Simulation summary

the gas-phase dissociative electron attachment e⁻ + Ni(NH2) → Ni⁻ + NH2 | r²SCAN-D4//ωB97X-D3(BJ) (remark: not checked against measurements; the double hybrid and the other functionals disagree) | minimum energy thermochemically required for the reaction at 0 K: 1.82 eV
gas-phase DEA reaction GaOBr + e⁻ → GaO + Br⁻ | B2GP-PLYP-D3(BJ)//ωB97X-D3(BJ) (remark: not checked against measurements) | minimum energy thermochemically required for the reaction at 0 K: 0.15 eV
dissociative electron capture by gaseous MgBr(NH2) to form the MgBr⁻ anion and neutral NH2 | ωB97M-V//ωB97X-D3(BJ) (remark: not checked against measurements) | minimum energy thermochemically required for the reaction at 0 K: 1.89 eV
the gas-phase dissociative ionization e⁻ + WPhCl5 → WCl5⁺ + Ph + 2 e⁻ | PBE0-D3(BJ)//ωB97X-D3(BJ) (remark: not checked against measurements) | minimum energy thermochemically required for the reaction at 0 K: 10.00 eV
the gas-phase dissociative ionization e⁻ + Si(CF3)F2 → SiF2 + CF3⁺ + 2 e⁻ | r²SCAN-D4//ωB97X-D3(BJ) (remark: not checked against measurements) | minimum energy thermochemically required for the reaction at 0 K: 10.68 eV
gas-phase dissociative electron attachment e⁻ + MgMeCl → MgCl⁻ + CH3 | r²SCAN-D4//ωB97X-D3(BJ) (remark: not checked against measurements) | minimum energy thermochemically required for the reaction at 0 K: 1.07 eV
gas-phase DI channel e⁻ + MoCl3I → 2e⁻ + MoCl3⁺ + I | ωB97M-V//ωB97X-D3(BJ) (remark: not checked against measurements) | minimum energy thermochemically required for the reaction at 0 K: 11.02 eV
gas-phase dissociative electron attachment e⁻ + RuCpMe(CO) → RuMe(CO)⁻ + Cp | B2GP-PLYP-D3(BJ)//ωB97X-D3(BJ) (remark: not checked against measurements; a ground state's spin is unsure) | minimum energy thermochemically required for the reaction at 0 K: 2.80 eV
the gas-phase dissociative ionization e⁻ + AlMe3(SMe2) → AlMe3 + Me2S⁺ + 2 e⁻ | PBE0-D3(BJ)//ωB97X-D3(BJ) (remark: not checked against measurements) | minimum energy thermochemically required for the reaction at 0 K: 9.21 eV
Cl-loss channel forming PdCl⁻ in DEA to gaseous PdCl2 | ωB97M-V//ωB97X-D3(BJ) (remark: not checked against measurements) | minimum energy thermochemically required for the reaction at 0 K: 0.16 eV
gas-phase dissociative electron attachment e⁻ + GaMe2(SiH3) → GaMe2 + SiH3⁻ | CCSD(T)//ωB97X-D3(BJ) (remark: not checked against measurements) | minimum energy thermochemically required for the reaction at 0 K: 1.60 eV
gas-phase ion-pair formation e⁻ + Ru(Me-amd)(CO)2 → Ru(CO)2⁺ + Me-amd⁻ + e⁻, Me-amd: N,N'-dimethylacetamidinato | r²SCAN-D4//ωB97X-D3(BJ) (remark: not checked against measurements) | minimum energy thermochemically required for the reaction at 0 K: 9.94 eV
the gas-phase dissociative ionization e⁻ + SiMe2(vinyl) → SiMe2⁺ + C2H3 + 2 e⁻ | r²SCAN-D4//ωB97X-D3(BJ) (remark: not checked against measurements) | minimum energy thermochemically required for the reaction at 0 K: 10.73 eV
electron-induced heterolytic cleavage GaBr2I → GaBrI⁺ + Br⁻ in the gas phase | PBE0-D3(BJ)//ωB97X-D3(BJ) (remark: not checked against measurements) | minimum energy thermochemically required for the reaction at 0 K: 7.78 eV
the gas-phase dissociative electron attachment e⁻ + WOCl2 → WOCl⁻ + Cl | PBE0-D3(BJ)//ωB97X-D3(BJ) (remark: not checked against measurements; a ground state's spin is unsure) | minimum energy thermochemically required for the reaction at 0 K: 2.99 eV
gas-phase dissociative electron attachment e⁻ + AsCl2(OEt) → AsCl2 + OEt⁻ | ωB97M-V//ωB97X-D3(BJ) (remark: not checked against measurements) | minimum energy thermochemically required for the reaction at 0 K: 1.58 eV
electron-induced heterolytic cleavage SiCl2BrI → SiClBrI⁺ + Cl⁻ in the gas phase | ωB97M-V//ωB97X-D3(BJ) (remark: not checked against measurements) | minimum energy thermochemically required for the reaction at 0 K: 8.43 eV
gas-phase dissociative ionization e⁻ + ZnEt2(NH3) → ZnEt(NH3) + C2H5⁺ + 2 e⁻ | PBE0-D3(BJ)//ωB97X-D3(BJ) (remark: not checked against measurements) | minimum energy thermochemically required for the reaction at 0 K: 10.90 eV
ScCl2(CO) + Cl⁺ + 2e⁻ channel in the electron ionization of gas-phase ScCl3(CO) | PBE0-D3(BJ)//ωB97X-D3(BJ) (remark: not checked against measurements) | minimum energy thermochemically required for the reaction at 0 K: 17.59 eV
gas-phase dissociative electron attachment e⁻ + SbHMe2 → SbMe2 + H⁻ | PBE0-D3(BJ)//ωB97X-D3(BJ) (remark: not checked against measurements) | minimum energy thermochemically required for the reaction at 0 K: 2.13 eV
the gas-phase ion-pair formation e⁻ + AuMe(N2) → Au(N2)⁻ + CH3⁺ + e⁻ | PBE0-D3(BJ)//ωB97X-D3(BJ) (remark: not checked against measurements) | minimum energy thermochemically required for the reaction at 0 K: 11.11 eV
gas-phase DI channel e⁻ + WH2F2 → 2e⁻ + WHF2⁺ + H | r²SCAN-D4//ωB97X-D3(BJ) (remark: not checked against measurements; a ground state's spin is unsure) | minimum energy thermochemically required for the reaction at 0 K: 11.13 eV
gas-phase ion-pair formation e⁻ + AlMe2(OSiMe3) → AlMe2⁺ + OSiMe3⁻ + e⁻ | PBE0-D3(BJ)//ωB97X-D3(BJ) (remark: not checked against measurements) | minimum energy thermochemically required for the reaction at 0 K: 9.06 eV
gas-phase ion-pair formation e⁻ + SiH2(tBu) → SiH2⁻ + tBu⁺ + e⁻ | ωB97M-V//ωB97X-D3(BJ) (remark: not checked against measurements) | minimum energy thermochemically required for the reaction at 0 K: 7.86 eV